crystal	functional	remark	energy change on moving the defect from bulk CuAl<sub>2</sub> to the boundary (negative if energetically favourable) [eV]
diffusion of the interstitial B along the Σ5 (310)[001] symmetric tilt grain boundary in θ-CuAl2	RPBE	not checked against measurements; some host atoms leave their sites in the lowest form	-0.27